tetragonal CaPtIn5 [#123] by DFT-r2SCAN → cell volume per atom 23.7 Å³/atom
orthorhombic K3Sb(NO3)3F3 [#36] by DFT-r2SCAN → electron effective mass m* 8.60 m_0
BaSr2GaO [P4/mmm] by r2SCAN+rVV10 → Ba 5p orbital occupancy per atom 5.9, mean energy of the filled barium 5p states measured from the Fermi level -13.81 eV, Ga 4s orbital occupancy per atom 1.6, mean energy of the filled gallium 4s states measured from the Fermi level -5.39 eV, Ga 4p orbital occupancy per atom 3.3, mean energy of the filled gallium 4p states measured from the Fermi level -0.82 eV
Y8FeIn3 [P63mc] by DFT-r2SCAN → cell volume per atom 27.8 Å³/atom
monoclinic LiCaBrCl2 [#11] by DFT-HSE06 → computed energy gap 6.41 eV
orthorhombic RhPd14Pt [#38] by DFT-r2SCAN → ΔE_f 0.02 eV/atom
triclinic C12H8MnN6O5 [#2] by r2SCAN+rVV10 → electron DOS effective mass 5.1 m_0, effective density of states at the conduction band edge at 300 K 2.9e+20 per cm³, CB1–CB2 separation within the CBM spin channel 0.14 eV, hole density-of-states effective mass 18 m_0, effective density of states for holes at T = 300 K 1.9e+21 per cm³, VB1–VB2 splitting in the spin channel of the VBM 0.13 eV
rhombohedral BaOsF6 [#148] by r2SCAN + SOC (remark: may be wrong, to judge by measurements) → μ₀M_spin 0.20 T